DFT results

Al3NP2 [P3m1] | DFT (PBEsol) | a-axis lattice constant: 3.604 angstrom | unit cell dimension c: 8.978 angstrom
TiSi (010) [No. 65], 10.5 Å film | AM05 (remark: doubtful: it includes the strain energy of another functional's geometry) | surface energy σ: 1.49 J m-2
Ag2CuSn [No. 25] | DFT (r2SCAN) (remark: doubtful: it includes the strain energy of another functional's geometry) | ΔHf: 0.09 eV atom⁻¹
MgZrInC [No. 187], neutral In on the Mg site (In_Mg), 32-atom cell | DFT (r2SCAN) | average outward displacement of the defect's nearest neighbors: 0.025 angstrom | maximum host-atom displacement: 0.065 angstrom
SrZn2N2 (11-20) [No. 164], 3.6 Å film | DFT-LDA | electron affinity χ: 3.01 eV
Fe4Co (001) [No. 139], 14.3 Å film | AM05 | net spin moment: 2.48 μB/atom
In3GaSbN3 [No. 6] | DFT (r2SCAN) (remark: doubtful: it includes the strain energy of another functional's geometry) | ΔHf: 0.04 eV atom⁻¹
ordered Sn0.3Ge0.4Si0.3 [No. 8] | MACE-MPA-0 (machine-learned potential) | atomic volume: 25.6 Å3/atom
Heusler MnCo2Si (110), 3.9 Å film | DFT (PBEsol) | surface energy σ: 2.49 J m-2
CoPtNiAl3 [No. 12], substitutional Pd on the Pt site (Pd_Pt), 1 in 4 | DFT (PBE) (remark: doubtful) | M_tot per cell: 2.314 Bohr magnetons
Co3PtSi4 [No. 146] | PET-OMat-S (machine-learned potential) | bulk modulus K: 206 GPa
Na3PN2O6 [No. 44] | optB86b-vdW | computed band gap Eg: 2.38 eV